First-principles data

Formula & Symmetry & System & Theory & Result \\
\hline
CsNaMg2As2 & P4mm & fixed CsNaMg2P2 cell & M05-2X & calculated E_g (direct) 3.587 eV \\
wurtzite BeTe & P63mc & +1.5% biaxial strain in the (11-20) plane & hybrid DFT (HSE06) & V/N 22.8 Å³/atom \\